DFT results

## defect complex of a threefold-coordinated vacancy with adjacent titanium and scandium impurities in HfO2 at Δμ(O) = −4.15 eV
VASP (PBEsol, Makov-Payne) results
remark: Fermi level 2 eV below the conduction edge
formation energy: 0.909 eV